La1 Mo1 O3 (No. 62), transition: Néel; HSE06 fit to orders, Monte Carlo; antiferromagnetic ordering temperature T_N by HSE06 total-energy mapping 395 K
Ca1 Cu1 O2 (No. 123), transition: Néel; HSE06 fit to orders, Monte Carlo; antiferromagnetic ordering temperature T_N by HSE06 total-energy mapping 311 K